First-principles data

CHGNet 0.3.0 (machine-learned potential) gives Fe5Co4Pd [P4/mmm] (-2% biaxial strain in the (001) plane) a strain energy E_s of 1.220 meV/atom and a half-trace of the in-plane stress tensor (compression negative) of -0.978 GPa.

PET-OMat-S (machine-learned potential) gives Ta3NbC4 [C2/m] (+1.6% uniaxial strain along [010]) a strain energy E_s of 3.664 meV/atom and a uniaxial stress (+ tensile, − compressive) of 6.337 GPa.

MACE-MPA-0 (machine-learned potential) predicts that CoPd2Ni [P4/mmm, tetragonal] (+3% biaxial strain in the (110) plane) has a strain energy E_s of 22.09 meV/atom and a half-trace of the in-plane stress tensor (compression negative) of 8.403 GPa.

PET-OMat-S (machine-learned potential) gives TiCo2Be [Fm-3m, cubic] (+0.75% biaxial strain in the (110) plane) a strain energy E_s of 1.320 meV/atom and a half-trace of the in-plane stress tensor (compression negative) of 2.539 GPa.

Stillinger-Weber (force field) predicts that ordered Cd0.875Hg0.125S [Cm, monoclinic] (+2% biaxial strain in the (010) plane, other dimensions held) has a strain energy E_s of 9.077 meV/atom and a half-trace of the in-plane stress tensor (compression negative) of 2.829 GPa.

r²SCAN predicts that ordered In0.75Al0.25Sb0.5As0.5 [C2, monoclinic] (-1.6% biaxial strain in the (100) plane) has a strain energy E_s of 3.847 meV/atom and a half-trace of the in-plane stress tensor (compression negative) of -1.295 GPa.

r²SCAN gives PbSnTe2 [Pmma, orthorhombic] (+1% biaxial strain in the (001) plane, other dimensions held) a strain energy E_s of 2.026 meV/atom and a half-trace of the in-plane stress tensor (compression negative) of 0.966 GPa.

r²SCAN gives TaNbO5 [Cm, monoclinic] (+2.25% shear strain between [100] and [010]) a strain energy E_s of 0.527 meV/atom and a shearing stress of 0.531 GPa.

PET-OMat-S (machine-learned potential) gives MgCd2SeTe2 [P3m1] (-1.6% uniaxial strain along [1-100]) a strain energy E_s of 1.069 meV/atom and a uniaxial stress (+ tensile, − compressive) of -0.632 GPa.

GGA-PBE gives half-Heusler TiPtGe (-1% biaxial strain in the (111) plane) a strain energy E_s of 3.193 meV/atom and a half-trace of the in-plane stress tensor (compression negative) of -2.879 GPa.

EDIP (force field) gives 3C-SiC [F-43m] (+1.5% biaxial strain in the (001) plane) a strain energy E_s of 6.116 meV/atom and a half-trace of the in-plane stress tensor (compression negative) of 6.132 GPa.

PET-MAD-S 1.6 (machine-learned potential) predicts that CsY2CAs [P4mm, tetragonal] (+0.5% biaxial strain in the (001) plane) has a strain energy E_s of 0.552 meV/atom and a half-trace of the in-plane stress tensor (compression negative) of 0.505 GPa.

MACE-MPA-0 (machine-learned potential) predicts that SrCaGaTaO6 [I-4, tetragonal] (+3.6% biaxial strain in the (001) plane, other dimensions held) has a strain energy E_s of 28.95 meV/atom and a half-trace of the in-plane stress tensor (compression negative) of 9.485 GPa.

GGA-PBE predicts that ordered AlSe0.5S0.5 [Pmn2_1, orthorhombic] (+1.6% uniaxial strain along [100]) has a strain energy E_s of 1.520 meV/atom and a uniaxial stress (+ tensile, − compressive) of 1.216 GPa.

GGA-PBE predicts that La2WO6 [I-42m, tetragonal] (+2% biaxial strain in the (001) plane) has a strain energy E_s of 4.860 meV/atom and a half-trace of the in-plane stress tensor (compression negative) of 2.246 GPa.

GGA-PBE gives ordered W0.75Mo0.25O3 [Pmm2, orthorhombic] (+2.4% uniaxial strain along [010]) a strain energy E_s of 5.285 meV/atom and a uniaxial stress (+ tensile, − compressive) of 5.046 GPa.